Calculated properties

GFN1-xTB (tight binding) run on c-boron nitride finished: energy relative to the P63/mmc structure = -116.0 meV/atom